r2SCAN run on silicon at a Σ13 (431)[-111] symmetrical tilt grain boundary in body-centered cubic molybdenum, substituting for Mo, 0.99 solute atoms per nm² finished: shortest Si–Mo interatomic distance = 2.47 Å, QTAIM (Bader) atomic charge of the Si solute = -0.65 e, increase in normal expansion over the pure, solute-free grain boundary = -0.05 Å
DLPNO-CCSD(T)/CBS//B3LYP-D4 plus ωB97M-V/SMD solvation run on reaction of the HF2⁻ anion with Si(OSiH3)3–OH (model compound for SiO2) that cleaves the Si–O linkage in water, 3 further explicit waters, etchant at 1 mol/L, associative path (remark: this method missed its lab check) finished: effective activation Gibbs energy at 25 °C (maximum rise above the lowest preceding minimum, reactants included) = 60.2 kJ mol⁻¹, log10 k (Eyring, per bond, k in s⁻¹, 25 °C, 1 M etchant) = 2.3
r2SCAN + a Boltzmann size-effect model run on Ti5Si3 [P63/mcm], (10-10) top surface, current in that plane and perpendicular to [0001], single crystal with fully diffuse surfaces (remark: not checked against measurements; its bulk resistivity comes from a calculation that missed its lab check) finished: ρ_film (5 nm, 295 K) = 87.0 micro-ohm cm, ρ_film (10 nm, 295 K) = 73.2 micro-ohm cm, ρ_film (20 nm, 295 K) = 66.5 micro-ohm cm
ωB97M-V//ωB97X-D3(BJ) run on MgH(NH2)⁺ → NH2⁺ + MgH (gas phase) (remark: not checked against measurements) finished: D(0 K) = 6.21 eV
HSE06 run on A-La2O3, vacancy-hydrogen pair (V(O)–H(i)), in its lowest form at each charge (remark: the supercell may bias an open shell's anisotropy; not checked against measurements) finished: P_min (q = -3, EF at VBM), lowest principal value of the elastic dipole tensor Pij (P > 0 for expansion) = 6.6 eV, middle eigenvalue of the elastic dipole tensor, charge state -3, EF at the valence band maximum (positive for lattice expansion) = 13.1 eV, maximum eigenvalue of the elastic dipole tensor Pij for q = -3 and EF = E_VBM (positive = expansive) = 13.1 eV
HSE06 on r2SCAN geometries run on amorphous In-Ga-Zn oxide (In:Ga:Zn = 4:1:1), In atom (with a share of the trapped electrons; neighbours O at 2.12, 2.14, 2.20 and 2.63 Å; nearest metal In at 2.69 Å; 2.9 Å from the defect) at interstitial H (charge -1; as a hydroxyl; nearest metals In at 2.4 Å, In at 2.4 Å, In at 2.5 Å, In at 2.9 Å and Ga at 3.0 Å) (remark: such values missed their lab check, which had only other elements; a learned potential made the glass; metals trap two of the electrons, and in HSE06 such forms are almost never as stable as charge +1; includes a lasting rearrangement of the glass) finished: ¹¹⁵In NQCC (C_Q) = -349 MHz, electric field gradient asymmetry parameter = 0.70
PBEsol run on Ca/Hf co-substituted wurtzite AlN with cation-site fractions of 16.7% Ca and 16.7% Hf, (0001) film at -2% biaxial strain, one quasi-random Al32Ca8Hf8N48 cell (remark: not checked against measurements) finished: c-axis longitudinal acoustic velocity with piezoelectric stiffening = 7.44 km s⁻¹
rev-vdW-DF2 run on CH2NH2* → CH2NH* + H* on the Si-terminated Mo3Si(110) surface (remark: this method missed its lab check) finished: Ea from the adsorbed reactant = 1.27 eV
r2SCAN-D4//PBE0-D3(BJ) run on the gas-phase reaction TeHMe → TeMe + H (remark: spin-orbit coupling is treated only roughly) finished: bond dissociation energy at 298 K (as an enthalpy) = 261.2 kJ mol⁻¹
r2SCAN with semicore states run on amorphous InGaZnO_x (In/Ga/Zn molar ratio 3/1/1), O atom (bonded to 3 In at 2.03 to 2.11 Å), defect-free, quenched sample 3 (remark: such values missed their lab check; a learned potential made the glass) finished: ¹⁷O NMR quadrupolar coupling parameter C_Q = 5.02 MHz
r2SCAN on HSE06 geometries run on β-Si3N4 [P63/m], vacancy of N next to interstitial H, charge -3, spin 1/2, on the N site with 3 Si at a mean 1.74 Å, about Cs symmetry, nucleus: Si with 1 H at 1.57 Å, 3 N at 1.96 to 2.06 Å and 2 Si at 2.38 Å, with the most spin finished: net spin within the atom's Voronoi cell = 0.205 electrons
r2SCAN+rVV10 run on Gd-substituted m-phase Hf0.5Zr0.5O2 (P21/c) with a Gd cation fraction of 12.5% and a compensating O-vacancy fraction of 3.12%, clamped to the polar phase's (111) plane at +2% biaxial strain, in its own lowest orientation, one quasi-random Hf14Zr14Gd4O62 cell finished: Bader charge of Gd (average) = 2.20 e, Bader charge of Hf (average) = 2.71 e, Bader charge of Zr (average) = 2.67 e, Bader charge of O (average) = -1.36 e
ωB97M-V/C-PCM//B3LYP-D4 run on wet-etch step in which aqueous F⁻ breaks the Ti-N bond of TiF3-NH2 (a surface cluster model of surface-oxidized titanium nitride), 3 further explicit waters, etchant at 1 mol/L, a path on which the metal first binds the new group (remark: this method missed its lab check; includes the metal's uptake of water; the metal may hold too few waters) finished: Gibbs free energy of the reactant complex relative to the separated reactants at 25 °C = -98.7 kJ mol⁻¹, relative Gibbs energy of TS1 (Ti-F formation, 25 °C, separated reactants taken as zero) = -72.3 kJ mol⁻¹, relative free energy of the pre-cleavage intermediate carrying a new non-aqua ligand on the metal (25 °C, sum of isolated reactants set to zero) = -145.9 kJ mol⁻¹, Gibbs energy of the Ti–N cleavage transition state (TS2) at 25 °C measured from the reactants at infinite separation = -107.5 kJ mol⁻¹, Gibbs free energy of the product complex relative to the separated reactants at 25 °C = -134.3 kJ mol⁻¹
r2SCAN+rVV10 with HSE06 band edges run on zinc-blende InAs [F-43m], Er on In's site, in the growth that favours it most, with chemical potentials relative to the elements of -3.56 eV for Er and -0.72 eV for In (remark: the guest's 4f shell is frozen; not checked against measurements) finished: E_form at the VBM (q = 0) = 1.62 eV, formation energy for EF in the middle of the band gap = 1.62 eV
LDA run on Pca2₁ ZrO2 with Mg on 3.12% and Nb on 6.25% of the cation sites, stress-free, one quasi-random Zr29Nb2MgO64 cell finished: mean static relative permittivity at constant strain = 25.3, static dielectric constant along the long a axis at fixed strain = 21.9, static dielectric tensor component ε22 at constant strain = 27.7, static dielectric constant along the polar c axis at fixed strain = 26.2
r2SCAN run on S substituting for Al at the metastable form of the coincidence interface of NiAl(110) with N-terminated wurtzite AlN(000-1), one solute atom per 0.93 nm², matched at 8:11 surface cells, rotated by 12.4°, AlN strained by 3.7% and -2.7% (remark: not checked against measurements; an idealized interface, with no sites tried inside the AlN; the clean interface may be only metastable) finished: min E_seg vs. substitutional solute in bulk NiAl (E_seg < 0: segregation favored) = -2.07 eV
optB88-vdW//rev-vdW-DF2 run on C(CH2CH3)CH2CH2CH2CH ring adsorbed on Co(0001) (remark: the same calculation in rev-vdW-DF2 missed its lab check on binding energies) finished: adsorption free energy in the harmonic approximation at 200 °C and 10 Pa = 0.26 eV, adsorption free energy in the harmonic approximation at 300 °C and 10 Pa = 0.55 eV, adsorption free energy in the harmonic approximation at 400 °C and 10 Pa = 0.83 eV
LAK on r2SCAN geometries run on low-density non-crystalline InGaZnO4 (mass density 4.75 g/cm³), Zn atom (neighbours O at 1.78, 1.79 and 2.34 Å; nearest metal In at 2.96 Å; 2.69 Å from the defect) at an O vacancy (charge +1; the missing O was bonded to 2 In and 1 Zn; nearest metals In at 2.0 Å, In at 2.5 Å, Zn at 2.7 Å, Ga at 3.3 Å and In at 3.6 Å) (remark: a learned potential made the glass; this form is never the stable one in HSE06) finished: l = 0 component of the spin population in the atom's PAW augmentation sphere = -0.009 electrons, p spin population ρp inside the atom's PAW sphere = 0.007 electrons, d-orbital spin population in the atom's PAW sphere = 0.028 electrons
r2SCAN run on Ga-doped tetragonal (P42/nmc) Hf0.5Zr0.5O2 with Ga on 6.25% of cation sites and compensating vacancies on 1.56% of O sites, clamped to the polar phase's (001) plane at -2% biaxial strain, in its own lowest orientation, one quasi-random Hf15Zr15Ga2O63 cell (remark: not checked against measurements; the tetragonal cell is distorted, and is tetragonal only on average) finished: calculated band gap (counting any defect levels) = 4.60 eV
ωB97X-D3(BJ) run on gaseous CoF2(OH)⁻, quartet, anion of: difluoro(hydroxo)cobalt finished: Hirshfeld atomic charge of Co = 0.28 e, charge on each fluorine atom by Hirshfeld partitioning = -0.45 e, q_Hirshfeld(OH) = -0.38 e, Hirshfeld spin population on the Co atom = 2.69, Hirshfeld ρs per F atom = 0.10, unpaired spin population on the hydroxyl ligand from Hirshfeld analysis = 0.12
r2SCAN+rVV10 run on pseudomorphic Zn on W(110), 2 monolayers finished: Φ = 4.53 eV, d_min between first-ML atoms and substrate W = 2.69 Å, Bader charge per atom in the first layer = -0.05 e, magnitude of the Hirshfeld spin moment per top-layer atom = 0.00 Bohr magnetons
ωB97M-V//r2SCAN+rVV10 run on Si2Cl6 adsorbed on fluorinated wurtzite ZnO(10-10), with 11.9 F per nm², coverage 0.75 per nm², reacted: split into Si2Cl4 (on F and O) and 2 × Cl (on Zn), 2 Si-Cl bonds opened (remark: not checked against measurements; the surface is metastable, as it has a lower form; other products may be lower) finished: adsorption energy of the reacted state relative to the gas-phase molecule (negative if exothermic) = -2.26 eV
HSE06 run on V_Si near the Si3N4/Si(001) interface, 9.3 Å into the Si from interface 2, at a site bonded to 4 Si (remark: one site in one model) finished: net spin magnetic moment in charge state 0 = 0.00 Bohr magnetons, minimum Si–Si distance across the vacancy (q = 0) = 2.91 Å
RPBE//rev-vdW-DF2 run on scission of a ring bond in cyclo[CCCH2CH2CCCHCH]*, yielding CCH2CH2CCCHCHC*, on Ru(0001) (remark: not checked against measurements) finished: ΔE_rxn (species adsorbed separately) = -0.87 eV